DFT results

Within r2SCAN+U, ZnMnCr2F8 (space group C2/m) is found to have an absolute value of eQV_zz/h at the manganese nucleus of 37.9 MHz, a highest ν_NQR(Mn) of 10.7 MHz, an EFG tensor eigenvalue Vzz for Cr of -4.86 ×10²¹ V/m², an electric field gradient asymmetry η at the chromium nucleus of 0.02, an absolute value of eQV_zz/h at the chromium nucleus of 17.6 MHz and a highest ν_NQR(Cr) of 8.82 MHz.
Within r2SCAN+U, Th4UO10 (space group R-3m) is found to have an electron effective mass mn* (density of states) of 7.4 m0, an electron effective density of states (Nc) at 300 K of 5e+20 cm^-3, a gap to the next-higher conduction band in the same spin channel of 0.45 eV, an energy separation to the opposite-spin conduction band minimum of 0.81 eV, a hole effective mass of 6.7 m0 and a mdh* of 6.5 m0.
Co3Si (space group Fm-3m) was studied in r2SCAN + SOC, where its spin-only saturation magnetization μ₀M_s equals 1.16 T.
Within r2SCAN meta-GGA, Nb2WCr (space group P4/mmm) is found to have a real relative permittivity (n² − k²) at 633 nm of 0.45 and an Im(ε) at 633 nm of 23.
YMn2CP (space group Cmcm) was studied in r2SCAN meta-GGA, where its centroid of the occupied P 3p PDOS (EF = 0) equals -4.76 eV.
NaTaSeS (space group P63mc) was studied in r2SCAN + SOC, where its spin splitting of the valence band equals 0.00 meV and its energy separation of the spin-split conduction bands equals 45 meV.
Within r2SCAN meta-GGA, LaIrZn (space group Pnma) is found to have a volume of 21 Å3/atom.
Sr2Se3 (space group C2/c) was studied in r2SCAN+rVV10 shifted to the HSE06 gap, where its principal refractive index at 589 nm (axis inclined 21° to c) equals 2.35, its real part of the refractive index for E ∥ b at 589 nm equals 2.39 and its refractive index for 589 nm light polarised at an angle of 54° to the a-axis equals 4.14.
Ir (space group R-3m) was studied in r2SCAN meta-GGA, where its average Bader volume per Ir atom equals 14.2 Å^3.
K2TlInCl6 (space group R3) was studied in r2SCAN+rVV10, where its energy above the convex hull equals 48 meV atom⁻¹, its cohesive energy (E_coh) equals 3.22 eV atom⁻¹, its mass density equals 3.27 g/cm^3 and its formation energy with SOC equals -1.731 eV atom⁻¹.
Within r2SCAN meta-GGA, Mg2Pd4Pt2P (space group I4/mmm) is found to have an average Bader volume per Mg atom of 6.0 Å^3, an average Bader volume per Pd atom of 19.1 Å^3, an average Bader volume per Pt atom of 22.8 Å^3 and an average Bader volume per P atom of 10.0 Å^3.
SnNb3(PO4)6 (space group R3) was studied in r2SCAN meta-GGA, where its hole eff. mass (ab plane) equals 16 m0 and its effective mass of holes in the c direction equals 7.4 m0.
Within r2SCAN meta-GGA, Sr2MgAg3 (space group Cm) is found to have an unscreened plasma energy of the conduction electrons of 4.52 eV, a minimum unscreened plasma energy over polarizations of 3.91 eV, a lowest plasmon energy ħω_pl of 8.00 eV, a LSPR quality factor −ε′/ε″ (λ = 633 nm) of 0.97, a solar absorptance at zero transmittance of 29 % and a T_vis of a 10 nm film of 38 %.
Al(SO4)F (space group C2/c) was studied in r2SCAN meta-GGA, where its electron effective mass mn* (density of states) equals 0.53 m0, its electron effective density of states (Nc) at 300 K equals 9.8e+18 cm^-3, its spacing of the two lowest CBs equals 1.68 eV, its hole effective mass equals 3.7 m0, its mdh* equals 3.9 m0 and its Nv at 300 K equals 1.9e+20 cm^-3.
NiSbS (space group P213) was studied in r2SCAN meta-GGA, where its absolute value of eQV_zz/h at the antimony nucleus equals 414 MHz, its highest ν_NQR(Sb) equals 124 MHz, its EFG tensor eigenvalue Vzz for S equals 3.63 ×10²¹ V/m², its electric field gradient asymmetry η at the sulfur nucleus equals 0.00, its absolute value of eQV_zz/h at the sulfur nucleus equals 6.10 MHz and its highest ν_NQR(S) equals 3.05 MHz.
MgNiGe3 (space group Cmmm) was studied in r2SCAN meta-GGA, where its reflectance at 450 nm equals 53 %, its reflectance at 550 nm equals 53 %, its reflectance at 633 nm equals 55 % and its reflectance at 650 nm equals 56 %.